Computed values

initially bare Au(100), after adsorbing 11.9 Cl per nm², removal of one surface atom as AuCl3(g), 1.34 nm² cell / RPBE//r2SCAN+rVV10 (remark: not checked against measurements; a rebuilt layer, which a real surface needn't reach; an upper bound) / energy required for removal at the least strongly held site found, any ligands being taken from the surface: 0.64 eV
initially bare Co(0001), after adsorbing 9.5 H per nm², removal of one surface atom as Co(g), 0.63 nm² cell / RPBE//r2SCAN+rVV10 (remark: not checked against measurements; an upper bound) / energy required for removal at the least strongly held site found, any ligands being taken from the surface: 5.70 eV
Ge(100)-(2×1) with one OH and one H on each dimer, all OH on the same side of the dimer row, removal of one surface atom as GeH(g), A = 1.28 nm² per surface cell / r2SCAN+rVV10 (remark: not checked against measurements; an upper bound) / energy required for removal at the least strongly held site found, any ligands being taken from the surface: 5.63 eV
previously adsorbate-free (110) face of GaAs loaded with 6.7 HBr per square nanometer, removal of one surface atom as GaBr(g), A = 1.35 nm² per surface cell / rev-vdW-DF2//r2SCAN+rVV10 (remark: not checked against measurements; a rebuilt layer, which a real surface needn't reach; an upper bound) / energy required for removal at the least strongly held site found, any ligands being taken from the surface: 1.64 eV
previously adsorbate-free (111) face of Cu2O loaded with 2.4 HCl per square nanometer, removal of one surface atom as CuCl(g), A = 1.24 nm² per surface cell / rev-vdW-DF2//r2SCAN+rVV10 (remark: not checked against measurements; a rebuilt layer, which a real surface needn't reach; an upper bound) / energy required for removal at the least strongly held site found, any ligands being taken from the surface: 3.11 eV
fluorinated rutile GeO2 (110) facet (initially 5.6 bridging and 5.6 terminal F/nm²) at a surface uptake of 0.9 HF/nm², removal of one surface atom as GeF4(g), A = 1.07 nm² per surface cell / r2SCAN+rVV10 (remark: not checked against measurements; an upper bound; sensitive to the slab's thickness) / energy required for removal at the least strongly held site found, any ligands being taken from the surface: 3.28 eV
I/InP(110) with 8.2 I atoms nm⁻² adsorbed on the originally clean surface, removal of one surface atom as PI3(g), A = 1.47 nm² per surface cell / RPBE//r2SCAN+rVV10 (remark: not checked against measurements; a rebuilt layer, which a real surface needn't reach; an upper bound) / energy required for removal at the least strongly held site found, any ligands being taken from the surface: 1.38 eV
H-capped 4H-SiC(0001) with 6.1 H per nm² swapped for Br (one H on every top Si before exchange), removal of one surface atom as CBr4(g), A = 0.98 nm² per surface cell / r2SCAN+rVV10 (remark: not checked against measurements; an upper bound; on the hexagonally stacked one of this polytype's two terraces) / energy required for removal at the least strongly held site found, any ligands being taken from the surface: 14.72 eV
O adsorbed on clean Ir(111), coverage 11.8 nm⁻², removal of one surface atom as IrO3(g), A = 0.76 nm² per surface cell / rev-vdW-DF2//r2SCAN+rVV10 (remark: not checked against measurements; a rebuilt layer, which a real surface needn't reach; an upper bound) / energy required for removal at the least strongly held site found, any ligands being taken from the surface: 3.40 eV
Br adsorbed on clean Ru(10-10), coverage 13.1 nm⁻², removal of one surface atom as RuBr4(g), A = 0.92 nm² per surface cell / rev-vdW-DF2//r2SCAN+rVV10 (remark: not checked against measurements; a rebuilt layer, which a real surface needn't reach; an upper bound; its electronic state is in doubt; r2SCAN+rVV10's magnetism here may be an artefact) / energy required for removal at the least strongly held site found, any ligands being taken from the surface: 0.32 eV
bare ZrO2(001) (monoclinic, rearranged, 11.2 HCl adsorbed per nm²), removal of one surface atom as H2O(g), A = 1.07 nm² per surface cell / RPBE//r2SCAN+rVV10 (remark: not checked against measurements; a rebuilt layer, which a real surface needn't reach; an upper bound) / energy required for removal at the least strongly held site found, any ligands being taken from the surface: 0.49 eV
originally adsorbate-free Si(111) in the (2×2) adatom/rest-atom reconstruction, with 1.3 F nm⁻² added by adsorption, removal of one surface atom as SiF(g), A = 1.53 nm² per surface cell / HSE06//r2SCAN+rVV10 (remark: not checked against measurements; an upper bound) / energy required for removal at the least strongly held site found, any ligands being taken from the surface: 4.34 eV